ScCo2Si2 (space group P4/nmm) / r2SCAN meta-GGA / magnetic moment: 0.00 μB/atom
Ca6CrRuN6 (space group R3) / r2SCAN meta-GGA (remark: the magnetic order is undecided) / magnetic moment: 0.00 μB/atom
Ga7TcSi8O28 (space group P1) / PBE0 (remark: the magnetic order is undecided) / magnetic moment: 0.09 μB/atom
InAlO2 (space group R-3m) / r2SCAN meta-GGA / magnetic moment: 0.00 μB/atom
SrRu2O8 (space group I-4) / r2SCAN meta-GGA / magnetic moment: 0.18 μB/atom
Y2Ge2SCl (space group P4/nmm) / r2SCAN meta-GGA / magnetic moment: 0.00 μB/atom
BaHg3ZnTe5 (space group P213) / r2SCAN meta-GGA / magnetic moment: 0.00 μB/atom
LiIr (space group P-6m2) / r²SCAN+rVV10 / magnetic moment: 0.00 μB/atom
NaGaTe2 (space group I4/mcm) / r²SCAN+rVV10 / magnetic moment: 0.00 μB/atom
SnGeO4 (space group Cmmm) / B3LYP / magnetic moment: 0.00 μB/atom
ScNbFeAl3 (space group P63mc) / r2SCAN meta-GGA / magnetic moment: 0.00 μB/atom
Pb7Cr8PoO32 (space group P1) / r2SCAN meta-GGA (remark: the magnetic order is undecided) / magnetic moment: 0.04 μB/atom
RhCuAl2 (space group Cmme) / r²SCAN+rVV10 / magnetic moment: 0.00 μB/atom
Na2Hf2Ti2O9 (space group P-3c1) / r2SCAN meta-GGA / magnetic moment: 0.00 μB/atom
In3GaS6 (space group I41/amd) / r2SCAN meta-GGA / magnetic moment: 0.00 μB/atom
In3GaN4 (space group Pmc21) / r2SCAN meta-GGA / magnetic moment: 0.00 μB/atom
PdPt5 (space group P-3m1) / r2SCAN meta-GGA (remark: the magnetic order is undecided) / magnetic moment: 0.27 μB/atom
Mo2Os2N (space group P63/mmc) / r2SCAN meta-GGA / magnetic moment: 0.00 μB/atom
Zr4PtC3 (space group P63/mmc) / r2SCAN meta-GGA / magnetic moment: 0.00 μB/atom
HgSb2O6 (space group P-31m) / HSEsol / magnetic moment: 0.00 μB/atom
VMo2Si6 (space group C222) / OFR2 / magnetic moment: 0.00 μB/atom
MgNiGa2 (space group Cmcm) / r²SCAN+rVV10 / magnetic moment: 0.00 μB/atom
Cr8MnNi3 (space group C2/m) / r2SCAN meta-GGA / magnetic moment: 0.41 μB/atom
YAgF4 (space group Cm) / r2SCAN meta-GGA / magnetic moment: 0.00 μB/atom
Ge15Se2 (space group P-3m1) / r²SCAN+rVV10 / magnetic moment: 0.00 μB/atom
RuTeS (space group Pbca) / r²SCAN+rVV10 / magnetic moment: 0.00 μB/atom
Li4MgGa2SnO8 (space group P43) / r2SCAN meta-GGA / magnetic moment: 0.00 μB/atom
Ta6C2NCl6 (space group C2/m) / r²SCAN+rVV10 / magnetic moment: 0.00 μB/atom
Ca4Bi6O13 (space group Amm2) / r2SCAN meta-GGA / magnetic moment: 0.00 μB/atom
Cs16Ag7Bi8RhCl48 (space group Fm-3m) / HSEsol (remark: the magnetic order is undecided) / magnetic moment: 0.03 μB/atom
La2Mn3RhP4 (space group P-4m2) / r2SCAN meta-GGA (remark: the magnetic order is undecided) / magnetic moment: 0.38 μB/atom
SiSe (silicon monoselenide) (space group Cmc21) / r²SCAN+rVV10 / magnetic moment: 0.00 μB/atom